Calculated properties

With PBEsol, we obtain for monoclinic TaTi4SiGe6 (P2, no. 3) an average distance from Si to its 10 nearest neighbors of 2.755 Å and an average distance from Ta to its 10 nearest neighbors of 2.760 Å.